DFT results

cubic BAs (F-43m) was studied in r2SCAN, where its G_Hill equals 137.4 GPa, its E_Hill equals 312.4 GPa, its elastic stiffness constant C11 equals 291.7 GPa, its elastic stiffness constant C12 equals 68.85 GPa and its elastic stiffness constant C44 equals 158.2 GPa. Experimentally, it has a shear modulus of 128 GPa (cubic), a Young's modulus of 388 GPa (cubic, single crystal), a C11 of 285 GPa (cubic, single crystal, 298 K), a C12 of 79.5 GPa (cubic, single crystal, 298 K) and a C44 of 149 GPa (cubic, single crystal, 298 K).